Simulation summary

| formula | space group | theory | result |
|---|---|---|---|
| orthorhombic CdMgO₂ | Pmmn, orthorhombic | r²SCAN | G 77.1 GPa; elastic modulus 198 GPa; Poisson's ratio ν 0.29; calculated density 6.22 g/cm³; B 155 GPa; A^U 0.12 |
| orthorhombic Ga₃Zn₃Zr₂ | Pmmm, orthorhombic | r²SCAN | formation energy from the elements -0.51 eV per atom |
| monoclinic RuLa₄Si | C2/c, monoclinic | r²SCAN | worst-axis resistivity scaling figure of merit ρ_0 × λ 44.9 ×10⁻¹⁶ Ω m²; current spin polarization 13 % |
| Zr2Cu5Zn12 | R-3m | r²SCAN | atomic volume 14.1 Å^3/atom |